First-principles data

A neutral P vacancy (V_P) in CaCo4P2 in P4_2/mnm, tetragonal (28-atom host supercell) was studied in HSE06 (remark: doubtful: the cells may be in different spin or electronic states, so their differences needn't come from the stated change), where its density of states within about 0.4 eV of the Fermi energy equals 0.212 states/eV per atom and its net spin magnetic moment per cell equals 27.56 μ_B.
Y2PTe in R3m, rhombohedral was studied in PBEsol, where its density of states within about 0.4 eV of the Fermi energy equals 0.423 states/eV per atom, its arithmetic mean of the Voigt and Reuss shear moduli equals 50.14 GPa, its E_Hill equals 124.1 GPa, its elastic stiffness c11 equals 132.1 GPa, its elastic stiffness c12 equals 45.70 GPa and its elastic stiffness c13 equals 51.07 GPa.
Lu at the La position (Lu_La) (6-fold site) in La3Pt9AlB2 in P-3m1, trigonal (substitution level 1/6) was studied in PBEsol, where its density of states within about 0.4 eV of the Fermi energy equals 0.302 states/eV per atom.
Within HSE06, a neutral In-on-Sc antisite (next to 2 In and 10 Sc) in Sc7In in Fm-3m (32-atom cell) is found to have a density of states within about 0.4 eV of the Fermi energy of 0.926 states/eV per atom.